Calculated properties

Q: What does r2SCAN give for the YRu2Si2(100) surface in I4/mmm, no. 139 (film 6.2 angstroms in thickness)?
A: The work function is 4.40 eV.

Task: estimate the PBE result for the (11-20) surface of Si2CGe in P3m1 (8.5 Å film).
Answer: work function 4.33 eV

Q: What does PBE give for the CrB4(110) surface in Immm, no. 71 (film 7.3 angstroms in thickness) (remark: doubtful)?
A: The work function is 5.21 eV.

Task: estimate the PBE result for the CuIn2(010) surface in C2/m, no. 12 (film 5.3 angstroms in thickness).
Answer: work function 4.01 eV

Measurements on Au (fcc, Fm-3m) find a work function of 5.47 eV (single crystal, (001) face).
Task: estimate the PW91 result for the (001) surface of Au in Im-3m (11.6 Å film).
Answer: work function 4.99 eV

Task: estimate the r2SCAN+SOC result for a (11-20) film of HfZr (about 10 Å thick).
Answer: work function 3.13 eV

Q: What does r2SCAN give for the EuRh2As2(100) surface in I4/mmm, no. 139 (film 4.0 angstroms in thickness)?
A: The work function is 4.63 eV.

Q: What does PBE give for the HfTiSi4(001) surface in P2/c, no. 13 (film 9.1 angstroms in thickness)?
A: The work function is 4.64 eV.

Q: What does PBE+D3(BJ) give for a 2D slab of VS2 in P-3m1, no. 164 (thickness of 3 layers)?
A: The work function is 5.53 eV.

Task: estimate the revPBE result for a 2D slab of Ta4Te5S3 (remark: doubtful).
Answer: work function 4.93 eV

Q: What does revPBE+D3(BJ) give for the pyrite-type MgTe2(111) surface (film 8.2 angstroms in thickness)?
A: The work function is 4.70 eV.

Q: What does r2SCAN give for the Co2Cu(100) surface in I4/mmm, no. 139 (film 6.4 angstroms in thickness)?
A: The work function is 4.38 eV.

Task: estimate the AM05 result for the (110) surface of Fe2CoNi in P4/mmm (6.1 Å film) (remark: doubtful: the cell's symmetry or starting geometry may have kept it from a lower structure).
Answer: work function 4.61 eV

Task: estimate the LDA result for the TiIrSi2(010) surface in P21/m, no. 11 (film 8.0 angstroms in thickness).
Answer: work function 5.00 eV

Task: estimate the revPBE result for the ZrAgZnC2(100) surface in I-4m2, no. 119 (film 4.1 angstroms in thickness).
Answer: work function 3.03 eV

Task: estimate the PBEsol+D3(BJ) result for a film, in (0001) orientation, of Ag (thickness of about 7 Å, with substitution of the outermost Ag by Cu) (remark: doubtful).
Answer: work function 4.67 eV